First-principles data

formula & system & theory & remark & lower limit of log10 of the uptake rate on W(110) over that on Si3N4 (150 °C) & lower limit of log10 of the uptake rate on W(110) over that on Si3N4 (250 °C) & upper limit of log10 of the uptake rate on W(110) over that on Si3N4 (150 °C) & upper limit of log10 of the uptake rate on W(110) over that on Si3N4 (250 °C) \\
\hline
bare W(110) versus amorphous Si$_3$N$_4$ with 4.3 NH$_2$ and 4.3 NH per nm² & initial uptake of HfCl4 after the inhibitor HCOOH (100 Pa; a full layer wherever it stays), precursor at 10 Pa & transition-state theory on optB88-vdW//r2SCAN+rVV10 (no better than guessing on published processes) & r2SCAN+rVV10 missed its lab check on sticking probabilities; first steps on ideal surfaces, not a film's selectivity; one patch of a glass that a learned potential made; the limits are for a further step that takes 1 s or no time; the slab has a lower form; this approach missed its lab check on selectivity; uptake on Si3N4 may be too high; uptake on W(110) may be too high & -7.2 & -9.2 & 0.0 & 5.2 \\